First-principles data

tantalum vanadium gallium carbide TaV$_{3}$Ga$_{2}$C$_{2}$ [P3m1, #156] by r²SCAN => lattice parameter a 2.978 angstrom, unit cell dimension c 12.96 angstrom, ρ$_{calc}$ 8.297 g cm⁻³, average nearest-neighbour interatomic distance 2.206 angstrom, closest atom–atom distance 2.012 angstrom
NiSrTeO$_{6}$ [P312, #149] by PBEsol+DMFT => largest screened d-shell local moment in the paramagnetic phase 0.034 Bohr magnetons, maximum short-time (τ = 0) d-shell moment 1.175 Bohr magnetons
CuBSSe [I212121], Al substituting for B, 1 in 10 by HSE => theoretical largest E$_{g}$ near the Fermi energy 2.651 eV, theoretical gap between the highest occupied and lowest unoccupied levels 2.651 eV
scandium tin silicide Sc$_{6}$Sn$_{2}$Si [P31m, #157], Ti$_\text{Sc}$ (12-fold site), on 1 of 18 sublattice sites by PET-OMat-S (machine-learned potential) => substitutional energy 0.26 eV
WCr2, (001) film, about 13 Å thick by DFT-LDA => E$_{vac}$ − E$_{F}$ 4.11 eV
ordered BiSbS$_{1.5}$Se$_{1.5}$ [Pmc2$_{1}$, #26] by r2SCAN+D3(BJ) => effective mass of electrons 0.43 mₑ
Nb4GaS8 [F-43m], neutral O interstitial, 26-atom cell, from the pure elements by GGA-PBEsol => ΔE$_{f}$ -0.41 eV
HfTlS$_{2}$F [P2$_{1}$/m, #11] by r²SCAN => volume per atom 23.7 Å³/atom
La-Ir-Al-Ga compound La$_{2}$Ir$_{2}$Al$_{2}$Ga [C2/m, #12] by HISS+SOC => electronic density of states near the Fermi level (within about 0.4 eV) 0.423 states/eV per atom, enthalpy of mixing ΔH$_{mix}$ from the C2/m end members La$_{2}$Ir$_{2}$Al$_{3}$ and La$_{2}$Ir$_{2}$Ga$_{3}$ 3.667 meV per atom
β-Al2TiO5 [Cmcm] by PBE0 => theoretical largest E$_{g}$ near the Fermi energy 5.589 eV, theoretical gap between the highest occupied and lowest unoccupied levels 5.589 eV
Mg-Pd-Cu compound MgPd$_{2}$Cu [Fm$\bar{3}$m, #225], (110)-oriented surface, 10.7-Å-thick slab by r2SCAN+SOC => E$_{vac}$ − E$_{F}$ 4.29 eV
Pb₂CoWO₆ (lead cobalt tungstate) [C2/m, no. 12], tungsten-site vanadium, 1 in 4 by EV93 (remark: not the ground state) => cell spin magnetic moment 13 Bohr magnetons, maximum atom-resolved spin moment 2.743 Bohr magnetons
Y$_{2}$MgSiO$_{6}$ [R$\bar{3}$, #148], neutral v$_\text{Si}$, 40-atom simulation cell, with respect to the elemental phases by MACE-MPA-0 (machine-learned potential) => ΔE$_{f}$ 12.89 eV
scandium iron cobalt carbide ScFeCo$_{2}$C [P4/mmm, #123] by GGA-PBEsol => net magnetization 0.20 μ_B/atom
KIrF6 [R-3m] by GGA-PBEsol (remark: doubtful: two programs disagree under PBEsol) => maximum atom-resolved spin moment 0.987 Bohr magnetons
Ca4Ir4Ga2SiGe [I4mm] by GGA-PBEsol => electronic density of states near the Fermi level (within about 0.4 eV) 0.441 states/eV per atom, modulus of rigidity (Hill average) 49.04 GPa, polycrystalline Young's modulus (Hill) 121.0 GPa, highest phonon frequency at q = 0 for the cell used in the calculation 368.1 cm^-1, enthalpy of mixing ΔH$_{mix}$ from the P4mm end members Ca$_{2}$Ir$_{2}$GaSi and Ca$_{2}$Ir$_{2}$GaGe -0.725 meV per atom, ν$_{VRH}$ 0.234
Mn-Zn-Ga compound Mn$_{2}$ZnGa$_{9}$ [Cm, #8], dopants close together by r²SCAN (remark: doubtful) => pairwise interaction energy ΔE$_{int}$ (positive = repulsive) 0.018 eV
ZnLaPO [P4/nmm, #129] by r²SCAN => volume per atom 18.1 Å³/atom
Pt5Cu3 [R-3m], neutral Cu vacancy, 32-atom cell by HISS => electronic density of states near the Fermi level (within about 0.4 eV) 0.429 states/eV per atom
calcium scandium osmium oxide Ca$_{2}$ScOsO$_{6}$ [P2$_{1}$/c, #14], (010)-oriented surface, 8.4-Å-thick slab by HSE (remark: not the ground state) => maximum atom-resolved spin moment 1.662 Bohr magnetons
Zr-Ir compound Zr$_{2}$Ir [I4/mcm, #140], (101)-oriented surface, 8.5-Å-thick slab by r²SCAN => E$_{vac}$ − E$_{F}$ 3.73 eV
Nb-Co-Pt compound Nb$_{3}$Co$_{8}$Pt [P3m1, #156], Hf$_\text{Nb}$ (next to 12 Co, 1 Nb and 3 Pt), on 1 of 9 sublattice sites by GGA-PBEsol (remark: not the ground state) => electronic density of states near the Fermi level (within about 0.4 eV) 1.325 states/eV per atom, spin polarization ratio near the Fermi energy -8.26 %, cell spin magnetic moment 5.781 Bohr magnetons, maximum atom-resolved spin moment 0.755 Bohr magnetons
ordered Cd$_{0.6}$Zn$_{0.4}$S$_{0.6}$Te$_{0.4}$ [Cm, #8] by GGA-PBEsol => bulk modulus 56 GPa
Nb3WCr8 [P3m1], V substituting for Nb (next to 12 Cr, 3 Nb and 1 W), 1 in 9 by r²SCAN => lattice parameter a 4.842 angstrom, unit cell dimension c 7.952 angstrom, average distance from the dopant site to its 16 nearest neighbors 2.854 angstrom, lattice volume change on a per-atom basis -0.849 %
Ba4Au2AsP [P2/m], S substituting for P, 1 in 4 by r²SCAN => lattice parameter a 8.172 angstrom, cell parameter along the b axis 4.723 angstrom, unit cell dimension c 8.190 angstrom, average distance from the dopant site to its 6 nearest neighbors 3.234 angstrom, lattice volume change on a per-atom basis -0.557 %
WSTe [F$\bar{4}$3m, #216], Br$_\text{S}$, on 1 of 16 sublattice sites by HSE12s (remark: doubtful: the cells may differ in a second way, such as a distortion that only some of them made, so their differences needn't come from the stated change) => electronic density of states near the Fermi level (within about 0.4 eV) 0.459 states/eV per atom
cesium vanadium oxide CsVO$_{3}$ [Pbcm, #57], (010)-oriented surface, 18.2-Å-thick slab by GGA-PBEsol => theoretical lowest direct band-gap energy E$_{dir}$ 2.890 eV
potassium silver fluoride K$_{3}$Ag$_{2}$F$_{7}$ [Ccce, #68], neutral v$_\text{F}$ (site 2 of 3), 24-atom simulation cell, with respect to the elemental phases by vdW-DF-cx (remark: doubtful: it includes the strain energy of another functional's geometry) => ΔE$_{f}$ 3.20 eV
ordered In$_{0.6}$Ga$_{0.4}$As$_{0.1}$P$_{0.5}$Sb$_{0.4}$ [C2, #5] by GGA-PBEsol (remark: doubtful: it relaxed to a cell whose proportions differ from the given one's by over 8%) => volume per atom 26.9 Å³/atom
Y-Zn-Al compound Y$_{4}$ZnAl$_{3}$ [P4/mmm, #123], (110)-oriented surface, 12.4-Å-thick slab by GGA-PBEsol => electronic density of states near the Fermi level (within about 0.2 eV) 0.634 states/eV per atom
molybdenum phosphide MoP$_{2}$ [Cmc2$_{1}$, #36], Au$_\text{Mo}$, on 1 of 12 sublattice sites by OFR2 (remark: doubtful: it includes the strain energy of another functional's geometry) => substitutional energy 3.83 eV
Cr-Rh compound CrRh [P4/mmm, #123], (110)-oriented surface, 7.4-Å-thick slab by v2-sregTM => electronic density of states near the Fermi level (within about 0.2 eV) 1.334 states/eV per atom, spin polarization ratio near the Fermi energy 52.27 %, maximum atom-resolved spin moment 3.437 Bohr magnetons